Calculated properties

## InTi2Hf [#123]
BEEF-vdW results
density of states within about 0.4 eV of the Fermi energy: 1.244 states/eV per atom

## Zr2TiRh3 [Immm], neutral Rh interstitial, 36-atom cell
r²SCAN results
density of states within about 0.4 eV of the Fermi energy: 0.556 states/eV per atom